Al<sub>3</sub>Y<sub>3</sub>In<sub>2</sub>N<sub>8</sub> [Pm, #6] | PBEsol | hole mass (harmonic mean over directions) 1.370 m_e
MoNbTaC<sub>3</sub> [Imm2, #44] | PBEsol | density of states within about 0.2 eV of the Fermi level 0.410 states/eV per atom | Drude plasma energy (mean over directions) 5.761 eV | resistivity times mean free path, ρλ (mean over directions) 9.525 10⁻¹⁶ Ω m²
Ti<sub>3</sub>SrBa<sub>2</sub>O<sub>9</sub> [P3m1, #156], [1-100] axis strained uniaxially by -1% | MACE-MPA-0+D3(BJ) (machine-learned potential) | volume 12.7 Å³/atom
Zn<sub>3</sub>Cd<sub>2</sub>MgSe<sub>6</sub> [P31m, #157] | HSE06 | computed smallest direct gap 2.320 eV
Cd2Zn3S5 [R3m], +1.2% biaxial strain in the (0001) plane | PBEsol | volume 21.7 Å³/atom
HfSSe [P3m1] | LDA | energy of formation -1.60 eV/atom
CoRu<sub>2</sub>Ni [P-6m2, #187], cell parameters taken from MoRu<sub>2</sub>Co | LAK | net moment 1.39 μB/atom
BaSrHf2O6 [P4/mmm], +2% uniaxial strain along [010], other dimensions held | PBE | energy relative to the unstrained cell 4.787 meV/atom | uniaxial stress, positive in tension 5.511 GPa